{"formula": "Pd-doped Cu(111) (one substitutional dopant, site 2.1 Å below the surface)", "xc": "rev-vdW-DF2", "remark": "this method missed its lab check on pure metals", "energy to replace one copper atom with palladium using the elemental solids as reservoirs [eV]": -0.35, "segregation energy relative to the equivalent site 4.1 Å below the surface (negative if this site is favored) [eV]": 0.08}
{"formula": "inward hopping of S at the Ti (0001) facet", "case": "1.9 S atoms/nm², from its most stable site up to 2.15 Å deep to that 2.15 to 4.3 Å deep", "xc": "r2SCAN+rVV10 + harmonic transition-state theory on rescaled rev-vdW-DF2 geometries and vibrations", "remark": "not checked against measurements; magnetic, but relaxed without spin", "base-10 logarithm of the rate constant in s⁻¹ at 200 °C": -4.1, "base-10 logarithm of the rate constant in s⁻¹ at 300 °C": -1.2, "base-10 logarithm of the rate constant in s⁻¹ at 400 °C": 0.9}
{"formula": "reaction NiCp(NO)(g) + 5 NH3(g) → Ni(s) + 5 HCN(g) + 15/2 H2(g) + NO(g)", "xc": "RPBE//rev-vdW-DF2", "remark": "this method missed its lab check, putting depositions too far uphill", "reaction energy without zero-point or thermal corrections [eV]": 10.50, "reaction Gibbs energy at 200 °C with all gaseous species at partial pressures of 1 bar [eV]": 3.85, "reaction Gibbs energy at 300 °C with all gaseous species at partial pressures of 1 bar [eV]": 2.83, "reaction Gibbs energy at 400 °C with all gaseous species at partial pressures of 1 bar [eV]": 1.80}
{"formula": "InSb (F-43m) with S replacing 3.12% of the Sb atoms (4.5×10²⁰ cm⁻³)", "case": "periodic array of neutral dopants, at the undoped r2SCAN+rVV10 lattice, no spin-orbit coupling", "xc": "HSE06 on r2SCAN geometries", "remark": "this method missed its lab check", "theoretical change in E_g with doping (host-like valence edge to host-like conduction edge) [eV]": -0.172}